Simulation summary

Within r2SCAN+rVV10 with HSE06 band edges, titanium monosilicide (110) deposited on silver aluminum telluride (110) (remark: this method failed a lab check: a barrier's change between two metals on one substrate) is found to have a barrier height Φ$_{Bn}$ of 1.03 eV and a barrier height Φ$_{Bp}$ of 0.930 eV. Within r2SCAN+rVV10 with HSE06 band edges, titanium (0001) deposited on Ba$_3$As$_2$O$_8$ (0001) (remark: this method failed a lab check: a barrier's change between two metals on one substrate) is found to have a barrier height Φ$_{Bn}$ of 0.524 eV and a barrier height Φ$_{Bp}$ of 5.75 eV. Within r2SCAN+rVV10 with HSE06 band edges, iridium (110) deposited on boron subphosphide (01$\bar{1}$2) (remark: this method failed a lab check: a barrier's change between two metals on one substrate) is found to have a barrier height Φ$_{Bn}$ of 1.50 eV and a barrier height Φ$_{Bp}$ of 1.70 eV. calcium oxide (100) on a cadmium telluride (110) substrate, fit 2 was studied in r2SCAN+rVV10, where its ideal work of separation (W$_{sep}$) equals 0.317 J/m^2, its shortest distance across the interface equals 2.23 Å and its interface dipole equals -1.15 eV.